[DFT (r2SCAN)] Sn₃AgSr [I4mm]: absorption of a small sphere in water (400 to 700 nm) = 12 μm²/μm³, absorption of a small sphere in water (700 to 1350 nm) = 4.4 μm²/μm³
[r2SCAN+rVV10] CIPS (InCuP₂S₆): gap slope with pressure = 67.4 meV/GPa, calculated gap slope with log volume = -1.84 eV, calculated least direct gap slope with log volume = -1.86 eV, hydrostatic bulk modulus = 27.3 GPa